First-principles data

Calculations on a V_O–N complex (2 N in place of 2 O next to the vacancy) near the a-SiO$_2$/a-InGaZnO$_4$ interface in model 2 (depth in a-InGaZnO$_4$ = 0.5 Å, relative to interface 2) with DFT-HSE06 (remark: one site in one model; a metastable level; includes a wider rearrangement of the stack; this method missed its lab check) yield a (+1/0) charge transition level above the VBM of amorphous InGaZnO$_4$ of 1.08 eV.

With HISS, we obtain for oxygen vacancy (V_O) close to the interface between amorphous Al$_2$O$_3$ and amorphous InGaZnO$_4$ (depth in a-InGaZnO$_4$ = 6.4 Å, relative to interface 1) (remark: one site in one model; a metastable level in HSE06; the glass itself may hold the carrier; the same calculation in HSE06 missed its lab check) a (+1/0) charge transition level above the VBM of amorphous InGaZnO$_4$ of 2.87 eV.